Simulation summary

AgLaFr₂Br₆ (Fm-3m); r2SCAN+rVV10 shifted to the HSE06 gap; direct absorption edge (α = 10 μm⁻¹) 5.45 eV; α_dir(589 nm) 0.00 per μm; η_max of an ideal 0.5 μm thick solar cell (direct transitions only) 0.0 %
TaTe₂ (R3m); r2SCAN+rVV10; formation energy per atom -0.41 eV per atom
Pu₃CuLi₄S₈ (R-3m); r²SCAN; S 3p-band center vs. EF (occupied states) -2.86 eV
HfRu₂Sb (P4/mmm); r²SCAN; formation energy per atom -0.48 eV per atom
GaCuPd₂ (Fm-3m); r²SCAN; L* value 79; CIE a* 1; color parameter b* 10; metric chroma C*ab 10
Ag₂GeS₃ (Cc); r²SCAN; elastic constant C46 -4.3 GPa
Mo₄Nb₄Ta₃ (C2/m); r²SCAN; imaginary part of the interband dielectric function at 0.5 eV 95; imaginary part of the interband dielectric function at 0.75 eV 46; imaginary part of the interband dielectric function at 1 eV 34; imaginary part of the interband dielectric function at 1.25 eV 27; imaginary part of the interband dielectric function at 1.5 eV 26; imaginary part of the interband dielectric function at 2 eV 26
NiFeN (P4/mmm); r²SCAN; average Ni Bader charge 0.29 e; average Fe Bader charge 1.12 e; average N Bader charge -1.41 e